1. Al$_3$CuAg$_3$ in I4mm, No. 107: MACE-MPA-0 (machine-learned potential) (remark: doubtful: it relaxed to a cell whose proportions differ from the given one's by over 8%) lowest optical-branch frequency at the BZ center (negative for an imaginary mode) 34.95 1/cm
2. Co$_2$SrSb$_2$ in I4/mmm, No. 139: GGA-PBEsol (remark: without LO-TO splitting) highest phonon wavenumber at q = 0 (without LO–TO splitting) 243 1/cm
3. CuRbCs$_4$Sb$_2$ in R$\bar{3}$m, No. 166: optB88-vdW formation energy referenced to the R$\bar{3}$m phases of Cs$_5$CuSb$_2$ and Rb$_5$CuSb$_2$ 16.74 meV per atom
4. AlCu$_2$Ba in R$\bar{3}$m, No. 166, (10$\bar{1}$0) surface, 6.2 Å thick layer: r²SCAN density of states within about 0.2 eV of the Fermi energy 0.505 states/eV per atom
5. InTeI in C2/m, No. 12, sulfur-on-iodine substitution ($\mathrm{S_{I}}$), 1 out of 12: rVV10 M$_{tot}$ per cell 0.928 μ_B, largest atomic spin magnetic moment 0.330 μ_B
6. β-lead dioxide, (100) surface, 10.0 Å thick layer: GGA-PBEsol IP 7.71 eV
7. MgHg4STe4 in I-4m2, (100) surface, 9.1 Å film: HSE IP 5.58 eV
8. CuAu$_2$Ta in P4mm, No. 99, (110) surface, 8.1 Å thick layer: HSE theoretical band-gap energy 0.00 eV